At the SevenNet-0 (machine-learned potential) level, SrPbTi<sub>2</sub>O<sub>6</sub> (Fm-3m) shows a polycrystalline longitudinal elastic wave velocity v<sub>l</sub> of 6.649 km s⁻¹, a shear sound speed (polycrystalline) of 3.749 km s⁻¹ and an elastic Debye temperature θ<sub>D</sub> of 536.4 K. At the MACE-MPA-0 (machine-learned potential) level, cubic RbNbO<sub>3</sub> shows a polycrystalline longitudinal elastic wave velocity v<sub>l</sub> of 7.461 km s⁻¹, a shear sound speed (polycrystalline) of 4.418 km s⁻¹ and an elastic Debye temperature θ<sub>D</sub> of 607.4 K. According to MACE-MPA-0 (machine-learned potential), NdMnO<sub>3</sub> (Pm-3m) (remark: not the ground state) has a polycrystalline longitudinal elastic wave velocity v<sub>l</sub> of 6.660 km s⁻¹, a shear sound speed (polycrystalline) of 3.635 km s⁻¹ and an elastic Debye temperature θ<sub>D</sub> of 527.0 K. According to SevenNet-0 (machine-learned potential), LuTbCr<sub>4</sub> (F-43m) has a polycrystalline longitudinal elastic wave velocity v<sub>l</sub> of 3.742 km s⁻¹, a shear sound speed (polycrystalline) of 1.817 km s⁻¹ and an elastic Debye temperature θ<sub>D</sub> of 237.7 K. At the PBEsol level, inverse perovskite Ba<sub>3</sub>PbO (Pm-3m) shows a polycrystalline longitudinal elastic wave velocity v<sub>l</sub> of 3.397 km s⁻¹, a shear sound speed (polycrystalline) of 2.032 km s⁻¹ and an elastic Debye temperature θ<sub>D</sub> of 210.5 K. At the PBE level, MnB<sub>2</sub> (P6/mmm) (remark: not the ground state) shows a polycrystalline longitudinal elastic wave velocity v<sub>l</sub> of 9.393 km s⁻¹, a shear sound speed (polycrystalline) of 5.564 km s⁻¹ and an elastic Debye temperature θ<sub>D</sub> of 935.5 K. Experiment gives it a Debye temperature of 632 K (calorimetric, low-temperature specific heat). At the r2SCAN level, α-Zr shows a polycrystalline longitudinal elastic wave velocity v<sub>l</sub> of 4.833 km s⁻¹, a shear sound speed (polycrystalline) of 2.532 km s⁻¹ and an elastic Debye temperature θ<sub>D</sub> of 294.4 K. Experiment gives Zr (P63/mmc) a longitudinal speed of sound of 4650 m/s (hexagonal, 298 K), a transverse speed of sound of 2.3 km/s and a Debye temperature of 290 K (calorimetric, low-temperature limit). According to MACE-MPA-0 (machine-learned potential), sperrylite (PtAs<sub>2</sub>) has a polycrystalline longitudinal elastic wave velocity v<sub>l</sub> of 4.772 km s⁻¹, a shear sound speed (polycrystalline) of 2.622 km s⁻¹ and an elastic Debye temperature θ<sub>D</sub> of 329.6 K. Experiment gives it a Debye temperature of 325 K (approximate). According to SevenNet-l3i5 (machine-learned potential), Cs2AgYF6 (Fm-3m) has a polycrystalline longitudinal elastic wave velocity v<sub>l</sub> of 3.369 km s⁻¹, a shear sound speed (polycrystalline) of 1.572 km s⁻¹ and an elastic Debye temperature θ<sub>D</sub> of 191.8 K. According to PBEsol, rock-salt InN (Fm-3m) has a polycrystalline longitudinal elastic wave velocity v<sub>l</sub> of 6.141 km s⁻¹, a shear sound speed (polycrystalline) of 3.516 km s⁻¹, an elastic Debye temperature θ<sub>D</sub> of 501.2 K and a density of electronic states g(E) within roughly 0.2 eV on either side of the Fermi level of 0.009 states/eV per atom. Experimentally, InN (P63mc) has a Debye temperature of 674 K (300 K). At the MACE-MPA-0 (machine-learned potential) level, ordered Ta<sub>0.5</sub>Nb<sub>0.5</sub>Co<sub>3</sub> (Fm-3m) shows a polycrystalline longitudinal elastic wave velocity v<sub>l</sub> of 6.028 km s⁻¹, a shear sound speed (polycrystalline) of 3.247 km s⁻¹ and an elastic Debye temperature θ<sub>D</sub> of 469.1 K. According to LDA, rock-salt GeSe (Fm-3m) has a polycrystalline longitudinal elastic wave velocity v<sub>l</sub> of 4.839 km s⁻¹, a shear sound speed (polycrystalline) of 2.939 km s⁻¹ and an elastic Debye temperature θ<sub>D</sub> of 351.0 K.